compound	symmetry	system	functional	remark	surface formation energy [J m⁻²]
BaPd2Se4(001) surface	#11	-	r²SCAN	may be polar	0.5
InMo6Se4S4	P1	(101) surface	r²SCAN	-	0.5